Computed values

| Compound | Symmetry | Functional | Result |
|---|---|---|---|
| Li2ThO3 | Cmmm | hybrid DFT (HSE06) | calculated band gap 4.99 eV |
| orthorhombic VMgAgF₆ | Imma | DFT (PBE) | maximum local magnetic moment 1.50 μ_B; saturation magnetisation μ_0M_s 0.16 T; absolute spin polarisation at the Fermi level 100 %; magnetic energy difference ΔE = E_other − E_FM (lowest-energy other order) 0.0 meV per magnetic atom |
| monoclinic Os₂MgO₆ | P2₁/c | DFT (r2SCAN) | net magnetization 0.00 μB/atom |
| rhombohedral RhGdF₆ | R-3 | DFT (r2SCAN) | heat of formation -3.03 eV/atom |
| triclinic MoFeO₅ | P-1 | r²SCAN+U | V/N 13.3 Å3/atom |
| orthorhombic Ni₂SrP₄ | Fddd | DFT (PBE) | crystallographic density D_x 4.58 g/cm3; energy above the convex hull of competing phases -32 meV per atom; cohesive energy (E_coh) 4.25 eV/atom; density of states at the Fermi energy 0.37 per eV per atom |
| Ba3P2Se8 | C2 | DFT (r2SCAN) | calculated direct gap E_g^dir 1.31 eV |
| tetragonal HgLa₂O₂Cl₄ | P-4m2 | DFT (r2SCAN) | heat of formation -2.55 eV/atom |